Simulation summary

Pt2GeSi (P4/mmm) was studied in PBE, where its volume equals 15.8 Å³/atom.
CdHgSTe (P3m1) (-2% biaxial strain in the (0001) plane) was studied in Stillinger-Weber (force field), where its volume equals 28.4 Å³/atom.
Na$_{3}$ZnCl$_{5}$ (#140) was studied in LDA, where its hole mass (harmonic mean over directions) equals 2.181 m_e.
Within PET-OMAD-S (machine-learned potential), Ti2Ta2NbCo5 (P4/mmm) (-3% biaxial strain in the (110) plane) is found to have a volume of 12.9 Å³/atom.
Within PBEsol, Pb$_{3}$SiS$_{8}$ (#166) is found to have a theoretical band gap of 0.00 eV.
MgAu (#166) was studied in PBE (remark: doubtful: it relaxed to a cell whose proportions differ from the given one's by over 8%), where its density of states within about 0.2 eV of the Fermi level equals 0.347 states/eV per atom and its mean Fermi velocity equals 10.48 10⁵ m/s.
InGaAlP$_{3}$ (#8) (-4.5% [010] uniaxial strain) was studied in PBE, where its volume equals 22.0 Å³/atom.
VHfCN (#123) was studied in PBEsol, where its volume equals 10.4 Å³/atom.